We ran r2SCAN on r2SCAN+rVV10 geometries on a surface O atom (bonded to Mo of the adsorbate; 4.3 Å above the adsorbate-free surface's top heavy atom) beside reacted MoF6 (split into F5MoO (with O from the slab, on Hf) and F (on Hf)) on hydroxylated monoclinic HfO2(001), with 7.6 bridging OH per nm² (coverage 0.95 per nm²) (remark: other products may be lower) and found that its atoms-in-molecules (AIM) charge on O in the ground state is -0.70 e.
We ran r2SCAN on r2SCAN+rVV10 geometries on an O atom (in C4H13N2O3Si; bonded to 2 O) of the adsorbed product of the step O-SiH(NMe2)2* + O3 → O-Si(NMe2)2(OOOH)* (earlier: SiH(NMe2)3 binds at O-H and loses NMe2 as HNMe2) on α-cristobalite SiO2(101) surface with 4.9 single silanol groups per nm² (adsorbed at an areal density of 0.61/nm²) (remark: the product may have lower forms) and found that its atoms-in-molecules (AIM) charge on O in the ground state is -0.04 e.
When the yttrium–nitrogen complex (YZr–NO) in ordered Hf0.5Zr0.5O2 (space group Pc) (polar orthorhombic phase, alternating Hf/Zr (001) layers, charge state +2, O site coordinated by 2 Hf (2.04–2.13 Å) and 1 Zr (2.17 Å)) is calculated with r2SCAN meta-GGA, the mean QTAIM charge q(O) of 2 atoms 3.8 Å from the centre of the defect is -1.33 e, the Q_O (Bader, single atom at r = 4.0 Å from the defect centre) is -1.34 e, the Q_O (Bader, single atom at r = 4.4 Å from the defect centre) is -1.32 e, the Q_O (Bader, single atom at r = 4.6 Å from the defect centre) is -1.32 e and the Q_Zr (Bader, single atom at r = 4.7 Å from the defect centre) is 2.68 e.
When a surface O atom (bonded to H and Zn, and to In of the adsorbate; donating an H bond to O; 0.6 Å above the adsorbate-free surface's top heavy atom) beside the adsorbed product of the step O-H* + InMe2(dmp) → O-InMe(dmp)* + CH4 (dmp = 3-dimethylaminopropyl) on hydroxyl-terminated wurtzite ZnO(0001) with bridging OH at a surface density of 5.6 nm⁻² (adsorbed at an areal density of 0.92/nm²) is calculated with r2SCAN on r2SCAN+rVV10 geometries (remark: the slab has an unscreened polarization field; the product may have lower forms), the atoms-in-molecules (AIM) charge on O in the ground state is -1.34 e and the Bader charge of O with the core hole (hole charge included) is -0.84 e.
We ran r2SCAN on r2SCAN+rVV10 geometries on a surface O atom (bonded to H and 3 Mg, and to Ti of the adsorbate; 0.2 Å above the adsorbate-free surface's top heavy atom; one of 2 alike) beside the adsorbed product of the step O-H* + TiCl4 → O-TiCl3* + HCl on hydroxylated MgO(111) (13.1 bridging OH/nm²) (adsorbed at an areal density of 1.09/nm²) (remark: the product may have lower forms) and found that its atoms-in-molecules (AIM) charge on O in the ground state is -1.42 e and its Bader charge of O with the core hole (hole charge included) is -0.91 e.
When a surface O atom (bonded to 5 Al; 2.2 Å below the adsorbate-free surface's top heavy atom; one of 2 alike) beside reacted SF4 (split into F3S (on O) and F (on Al)) on bare α-Al2O3(0001) (coverage 0.73 per nm²) is calculated with r2SCAN on r2SCAN+rVV10 geometries (remark: other products may be lower), the atoms-in-molecules (AIM) charge on O in the ground state is -1.70 e, the Bader charge of O with the core hole (hole charge included) is -0.99 e and the difference between the highest and lowest initial-state O 1s shifts of like atoms is 0.14 eV.
We ran r2SCAN meta-GGA on Al on Ga's site next to Zr on Ga's site in β-Ga2O3 (space group C2/m) (charge +1, on the Ga site with 6 O at 1.94 to 2.07 Å) and found that its Q_O (Bader, single atom at r = 1.2 Å from the defect centre) is -1.39 e, its Q_O (Bader, single atom at r = 1.4 Å from the defect centre) is -1.40 e, its Q_O (Bader, single atom at r = 2.4 Å from the defect centre) is -1.39 e, its Q_O (Bader, single atom at r = 2.5 Å from the defect centre) is -1.39 e, its mean QTAIM charge q(O) of 2 atoms 2.6 Å from the centre of the defect is -1.33 e and its Q_Ga (Bader, single atom at r = 2.8 Å from the defect centre) is 2.00 e.
We ran r2SCAN on r2SCAN+rVV10 geometries on an O atom (bonded to H and C, and to Ta of the surface) of intact adsorbed acetylacetone (enol) on bare Ta(110) (coverage 0.81 per nm²) and found that its atoms-in-molecules (AIM) charge on O in the ground state is -1.21 e, its Bader charge of O with the core hole (hole charge included) is -0.80 e and its extra electrons in the adsorbate's Bader volumes with the core hole relative to the ground state (overestimate of charge transfer) is 0.62.